Calculated properties

Within r2SCAN+rVV10, the reaction [CHO2]* + MoCl5 → Cl* + [CHO2]MoCl4 at a full inhibitor layer of HCOOH (bound by HCOOH + OH* → CHO2* + H2O; 4.1 per nm²), less one molecule per cell, on amorphous SiO2 with 4.1 OH per nm² (1.45 nm² cell) (remark: not checked against measurements; a higher saddle may lie on the way; an unconfirmed saddle; one patch of a glass that a learned potential made; the slab has a lower form) is found to have a transition-state level, with the zero of energy at the separated reactants of 0.19 eV and an activation barrier relative to the adsorbed state of 1.17 eV.
Within CCSD(T)//ωB97X-D3(BJ), the gas-phase dissociative electron attachment e⁻ + NMe2Pr → CH2NMe2⁻ + C2H5 (parent molecule: N,N-dimethylpropylamine) (remark: not checked against measurements) is found to have a thermodynamic threshold energy at 0 K of 3.61 eV.
Within r2SCAN+rVV10, the band of the bend of OH bonded to two Hf (the 2nd highest in wavenumber of 5 such; 2 modes per cell) on amorphous HfO2 surface carrying 6.7 × 10¹⁴ OH/cm² (cell area 1.2 nm²) (remark: such values missed their lab check in r2SCAN+rVV10; one small patch, and a learned potential made the glass) is found to have an ω_harm (intensity-weighted mean) of 935 1/cm and an ω_harm (D in place of H) of 690 1/cm.
Within r2SCAN, H_i defect in amorphous In-Ga-Zn oxide, cation ratio In:Ga:Zn = 1:3:6 (site-averaged value) (remark: a learned potential made the glass; not checked against measurements) is found to have a lowest single-hop barrier for proton transfer to another O, charge +1 of 0.68 eV.
O_i defect in an MIM stack, W(110)/a-HfO2/W(110) (in the electrode, 3.4 Å from interface 1, 8.8×10¹³ cm⁻²) was studied in HSE06 (remark: one site in one model; includes a wider rearrangement of the stack; not checked against measurements), where its E_form (EF = electrode Fermi level, μ referenced to molecular O2) equals 0.52 eV.
gaseous MoO(NMe2) (name: (dimethylamido)oxomolybdenum) was studied in binary-encounter-Bethe (BEB) theory on Hartree-Fock orbitals with an ωB97M-V threshold (remark: not checked against measurements; Hartree-Fock's electronic state may differ from DFT's), where its maximum total electron ionization cross section σ_max equals 13.4 Å² and its energy of the electron-impact ionisation cross-section maximum equals 79 eV.
A surface Ti atom (bonded to 8 Si, and to O of the adsorbate; 0.1 Å above the adsorbate-free surface's top heavy atom) beside intact adsorbed O2 on clean (001) face of TiSi2 in the C54 structure (adsorption density 0.64 nm⁻²) was studied in r2SCAN+rVV10 (remark: the thin slab distorts; the surface is metastable, as it has a lower form; at best metastable, as a reacted form is lower), where its d_min(Ti–Si) equals 2.62 Å, its longest Ti–Si bond length equals 2.95 Å and its Ti–O(ads) bond length equals 1.89 Å.
Within PBE0-D3(BJ) on r2SCAN+rVV10 geometries, the reaction Si-O + H2O → Si-OH + H-O of one molecule with one Si-O bond in borophosphosilicate glass with a 3:2:14 molar ratio of boron to phosphorus to silicon (model composition Si28B6P4O75) (representative scissile bond of 1.62 Å, attacked Si center 4-fold coordinated by O, departing O 2-fold by Si with a bond angle of 143°) (remark: barely checked against measurements; the glass is a bond-switching model; probably about 0.2 eV too low, to judge by coupled cluster on molecules) is found to have a relative TS energy ΔETS (w.r.t. the gas-phase reactant and guest-free glass) of 1.38 eV and a barrier height from the molecule's lowest-energy configuration adjacent to the bond of 1.60 eV.
Bi9I2 (P21/m, #11) (r2SCAN-optimized geometry with lattice parameters b < a < c) was studied in LAK (remark: without dispersion, so weakly bound layers or chains may lie too far apart), where its average Fermi velocity equals 4.97 ×10⁵ m/s.
Within HSE06-D3//r2SCAN+rVV10, Se(SiMe3)2 adsorbed on hydroxylated α-Al2O3(0001), with 15.3 bridging OH per nm² (non-dissociative adsorption, θ = 0.73 nm⁻²) (remark: not checked against measurements) is found to have an electronic adsorption energy ΔE_ads, exothermic negative of -1.10 eV.
co-substituted orthorhombic HfO2 (space group Pbcn, No. 60) with cation-site occupancies of 12.5% Gd and 6.25% Ti and 3.12% of the O sublattice unoccupied to balance the charge (zero stress, one Hf26Gd4Ti2O62 special quasirandom structure (SQS)) was studied in HSE06 on r2SCAN+rVV10 geometries (remark: not checked against measurements; 4f levels left out), where its calculated band gap (counting any defect levels) equals 4.93 eV.
Within r2SCAN, C migration by the interstitial mechanism in NiAl (Pm-3m) (remark: not checked against measurements) is found to have a migration energy for three-dimensional diffusion excluding zero-point energy of 0.41 eV and a ZPE-corrected migration barrier for 3D diffusion of 0.38 eV.
Within harmonic transition-state theory on r2SCAN+rVV10//rev-vdW-DF2, the reaction CH2NH* → CHNH* + H* on Si-terminated hexagonal MoSi2(10-11) (remark: the same calculation in rev-vdW-DF2 missed its lab check on barriers) is found to have a log10 of the forward rate constant in s⁻¹ at 200 °C of 3.6, a log10 of the forward rate constant in s⁻¹ at 300 °C of 5.2, a log10 of the forward rate constant in s⁻¹ at 400 °C of 6.4, a log10(k_rev/s⁻¹) at 300 °C, per site at unit coverages of 3.7 and a log10 of the probability of reaction per surface impingement from the gas at 300 °C of 0.0.
A top Ga atom (originally bonded to 3 O) carrying 1 CH3COO (the surface has 1 H on its O atoms) on unmodified β-Ga2O3(010) surface (1.37 nm² surface cell) was studied in r2SCAN+rVV10 (remark: the surface is metastable, as it has a lower form), where its Bader partial charge on the gallium atom equals 1.96 e, its Σq_Bader over the ligands equals -0.66 e, its Δz of the Ga atom (positive outward) equals 0.30 Å, its bond length from the Ga atom to its nearest bonded surface atom equals 1.76 Å and its number of remaining Ga–surface bonds equals 3.
Within r2SCAN + T-matrix and Boltzmann transport, Cl on C's site in C (Fd-3m) (charge -1, 2 unpaired electrons, no free-carrier scattering, 1e20 defects/cm³) (remark: this method missed its lab check on dopants that give free carriers; leaves out scattering by the defect's spin or reorientation) is found to have a LTC at 300 K with a 20 nm boundary MFP of 58.2 W/mK, a LTC at 300 K with a 100 nm boundary MFP of 142 W/mK and a LTC at 300 K with a 1000 nm boundary MFP of 263 W/mK.
The F_i-F_O complex in bixbyite In2O3 (charge 0, atom: In with 5 O at 2.14 to 2.25 Å and 2 F at 2.17 to 2.20 Å, 2.2 Å from the defect) was studied in r2SCAN, where its In Bader charge q (ground state) equals 2.00 e and its defect-induced change in the Bader charge on indium equals 0.07 e.
an isolated pair of neutral Y and I atoms (lowest electronic state found, classical scattering by the repulsive part of the potential, by centre-of-mass energy) was studied in scalar-relativistic ωB97M-V (remark: not checked against measurements), where its σm at 100 eV equals 5.91 Å², its σm at 300 eV equals 3.57 Å², its σm at 1000 eV equals 1.90 Å² and its σm at 3000 eV equals 1.01 Å².
the gas-phase reaction between WCl5 and CH3 yielding WCl4 and CH3Cl by abstraction was studied in r2SCAN-D4//ωB97X-D3(BJ) (remark: the same calculation in ωB97M-V missed its lab check on activation energies; strong spin-orbit coupling is left out), where its enthalpy of activation at 298 K (triplet pathway, from separated reactants) equals -7.0 kJ/mol.
The F_O-Al_Hf complex in HfZrO4 (Pc, #7) (chemically ordered alloy, most stable configuration at every charge state) was studied in r2SCAN (remark: not checked against measurements), where its Ω_rel at q = 0 equals -1.7 Å^3, its rate of change of formation energy with (001) in-plane biaxial tensile strain at charge 0 equals 35 meV/% and its strain derivative of the defect formation energy under uniaxial tension along [100], charge state 0 equals -26 meV/%.
Within RPBE on r2SCAN geometries, Zn dissolved in TiC (Fm-3m, #225) (chemical potentials bounded by the elemental phases or spontaneous vacancy formation, competing compounds not considered) (remark: not checked against measurements) is found to have an equilibrium Ea for interstitial diffusion from the ground-state site, Ti-rich of 5.58 eV and an equilibrium Ea for interstitial diffusion from the ground-state site, C-rich of 5.08 eV.
V_O near the orthorhombic Hf0.5Zr0.5O2(100)/amorphous SiO2 interface (within a-SiO2, 3.3 Å beyond interface 2, first shell of 2 Si) was studied in HSE06 (remark: one site in one model; a metastable level; this method missed its lab check), where its thermodynamic charge-state transition energy (+1/0) measured from the valence band top of amorphous SiO2 equals 1.33 eV and its EC − Et (+1/0, a-SiO2) equals 6.14 eV.
V_O near the HfO2/Si(001) interface (1.0 Å into the amorphous HfO2 from interface 2, the lower (001) face of Si against HfO2, at a site bonded to 1 Hf + 1 Si) was studied in TASK (remark: one site in one model; shallow levels aren't counted), where its Fermi-level-independent charge state within the band gap of Si equals 0.00 e.
Within HSE06 on r2SCAN+rVV10 geometries, an unsupported 6-cation-layer (010) slab cleaved from ferroelectric o-ZrO2 (Pca21) (peroxide-type oxygen adsorption on both sides, 2 O per side per 27 Å² cell, polar c-axis) (remark: not checked against measurements; the k-mesh can miss a band edge) is found to have an energy from the valence band maximum to the vacuum level (average of both surfaces) of 8.76 eV, an E_vac − E_CBM averaged over both faces of 4.64 eV and a calculated band gap (counting any surface states) of 4.13 eV.
The reaction MoO2(acac)2 → C10H13MoO6* + H* (by C-H scission; MoO2(acac)2 = bis(acetylacetonato)dioxomolybdenum) at a full inhibitor layer of acetylacetone (enol) (bound by Hacac → C5H7O2* + ½ H2; 3.3 per nm²), less one molecule per cell, on bare molybdenum(110) (surface cell area 1.54 nm², p = 10 Pa) was studied in transition-state theory on optB88-vdW//r2SCAN+rVV10 (remark: not checked against measurements; assumes that the H is carried off; the inhibitors move aside, over an unknown barrier; with estimated vibrations), where its log₁₀ of the net reaction rate per surface site (s⁻¹) at 150 °C, side reactions ignored equals 4.0, its log₁₀ of the net reaction rate per surface site (s⁻¹) at 250 °C, side reactions ignored equals 4.1 and its log₁₀ of the net reaction rate per surface site (s⁻¹) at 350 °C, side reactions ignored equals 4.1.
SiH2CH2CHCH2* on Si-terminated PtSi(011) (setting with b < a < c) was studied in rev-vdW-DF2 (remark: this method missed its lab check), where its formation energy referenced to gas-phase CH4, SiH4 and H2 equals 1.01 eV.
An In atom (bonded to 4 O; 2.60 Å from the defect) at interstitial H (charge +1; as a hydroxyl; nearest metals In at 2.5 Å, In at 2.6 Å, In at 2.7 Å, Zn at 2.9 Å and Ga at 3.2 Å) in InGaZnO4 (amorphous, low density, 4.75 g/cm³) was studied in r2SCAN (remark: not checked against measurements; a learned potential made the glass; without the cell's charged background, about 0.2 eV higher per unit of positive charge; with the core hole its sign may differ), where its initial-state In 1s core-level binding energy shift relative to the In average in the defect-free film equals 0.74 eV and its defect-induced initial-state shift in the In 1s binding energy of the same atom equals 0.52 eV.
H_O in a-GaZnO (Ga:Zn = 1:2) was studied in DD-PBE0 (remark: a learned potential made the glass; not checked against measurements), where its standard deviation over sites of the lowest single-hop barrier, charge +1, from H on metal to a hydroxyl equals 0.24 eV and its std. dev. of the lowest single-hop energy barrier over sites, H migration among metal sites, charge state +1 equals 0.73 eV.
Within r2SCAN+rVV10, tetragonal (P42/nmc) ZrO2 with Al on 3.12% of the cation sites, Sc on 3.12% of the cation sites and compensating vacancies on 1.56% of the O sites (stress-free, one quasi-random Zr30AlScO63 cell) (remark: this method missed its lab check) is found to have a tr(ε^S)/3 (static, relative) of 44.0, a lowest principal low-frequency permittivity at constant strain, electronic plus ionic of 20.0, an intermediate principal value of the clamped static dielectric tensor of 51.4 and a highest principal static k value at fixed strain of 60.6.
the gas-phase dissociation ZnCpCl → ZnCl + Cp was studied in B2GP-PLYP-D3(BJ)//ωB97X-D3(BJ) (remark: not checked against measurements), where its BDE(0 K) equals 2.92 eV.
Within transition-state theory on rev-vdW-DF2//r2SCAN+rVV10, (cyclopentadienyl)tris(dimethylamido)hafnium adsorbed on a full inhibitor layer of methanesulfonic acid (bound by MeSO3H + NH2* → CH3SO3* + NH3; 3.4 per nm²) on non-crystalline Si3N4 with 4.3 surface NH2 and 4.3 surface NH per square nanometer (surface cell area 1.16 nm², p = 10 Pa) (remark: not checked against measurements; one patch of a glass that a learned potential made; the slab has a lower form; with estimated vibrations) is found to have a lg θeq for molecular adsorption at 250 °C, with no reactions considered of -9.3.
Within HSE06, vacancy-compensated La-doped Pca2₁ Hf0.5Zr0.5O2, La on 6.25% of cation sites and vacancies on 1.56% of O sites (fully relaxed (zero stress), one Hf15Zr15La2O63 SQS realization, single ferroelectric domain, Voigt axes 1 ∥ long lattice vector and 3 ∥ P counted from fluorite) (remark: not checked against measurements) is found to have an e33 piezoelectric coefficient of -1.36 C m⁻², an e31 piezoelectric coefficient of -1.93 C m⁻², an e32 piezoelectric coefficient of -1.65 C m⁻², an e15 piezoelectric coefficient of -0.42 C m⁻² and an e24 piezoelectric coefficient of 0.52 C m⁻².
the gas-phase dissociative ionization e⁻ + HfCl3(SMe) → HfCl3⁺ + SMe + 2 e⁻ was studied in PBE0-D3(BJ)//ωB97X-D3(BJ) (remark: not checked against measurements), where its thermodynamic threshold energy at 0 K equals 11.57 eV.